First-principles data

BaInAlF6 (P3m1) | DFT (r2SCAN) | Al 3p PDOS per atom integrated over occupied states: 0.5 | mean energy of the filled aluminum 3p states measured from the valence band edge: -5.90 eV | F 2p PDOS per atom integrated over occupied states: 5.7 | mean energy of the filled fluorine 2p states measured from the valence band edge: -4.58 eV
ZnCoRhO4 (Imma) | r2SCAN+U | O 2p PDOS per atom integrated over occupied states: 5.0 | mean energy of the filled oxygen 2p states measured from the valence band edge: -4.86 eV
Co$_2$PdP (Cmcm, no. 63) | DFT (r2SCAN) | Co 3d PDOS per atom integrated over occupied states: 7.9 | mean energy of the filled cobalt 3d states measured from the Fermi level: -2.24 eV | Pd 4d PDOS per atom integrated over occupied states: 9.2 | mean energy of the filled palladium 4d states measured from the Fermi level: -3.53 eV | P 3p PDOS per atom integrated over occupied states: 3.7 | mean energy of the filled phosphorus 3p states measured from the Fermi level: -5.89 eV
Y$_5$ZrBi$_6$ (C2/m, no. 12) | r2SCAN+rVV10 | Y 4d PDOS per atom integrated over occupied states: 2.0 | Zr 4d PDOS per atom integrated over occupied states: 2.8 | mean energy of the filled zirconium 4d states measured from the Fermi level: -2.59 eV | Bi 6s PDOS per atom integrated over occupied states: 1.6 | mean energy of the filled bismuth 6s states measured from the Fermi level: -11.26 eV | Bi 6p PDOS per atom integrated over occupied states: 3.8
Y$_6$Ga$_2$S (P2$_1$/c, no. 14) | DFT (r2SCAN) | S 3p PDOS per atom integrated over occupied states: 4.6 | mean energy of the filled sulfur 3p states measured from the Fermi level: -5.10 eV
NaGdMgWO6 (P21) | DFT (r2SCAN) | Gd 5d PDOS per atom integrated over occupied states: 1.2 | mean energy of the filled gadolinium 5d states measured from the valence band edge: -2.45 eV | Gd 4f PDOS per atom integrated over occupied states: 7.1 | mean energy of the filled gadolinium 4f states measured from the valence band edge: -2.02 eV | W 5d PDOS per atom integrated over occupied states: 3.0 | mean energy of the filled tungsten 5d states measured from the valence band edge: -4.13 eV
Ti5TaSn2 (P-4m2) | DFT (r2SCAN) | Ti 3d PDOS per atom integrated over occupied states: 2.9 | mean energy of the filled titanium 3d states measured from the Fermi level: -1.31 eV | Ta 5d PDOS per atom integrated over occupied states: 4.2 | mean energy of the filled tantalum 5d states measured from the Fermi level: -1.59 eV | Sn 5s PDOS per atom integrated over occupied states: 1.3 | mean energy of the filled tin 5s states measured from the Fermi level: -8.33 eV
ScNiPb (P$\bar{6}$2m, no. 189) | DFT (r2SCAN) | Sc 3d PDOS per atom integrated over occupied states: 1.9 | mean energy of the filled scandium 3d states measured from the Fermi level: -2.02 eV | Ni 3d PDOS per atom integrated over occupied states: 8.9 | mean energy of the filled nickel 3d states measured from the Fermi level: -1.95 eV | Pb 6s PDOS per atom integrated over occupied states: 1.5 | mean energy of the filled lead 6s states measured from the Fermi level: -9.53 eV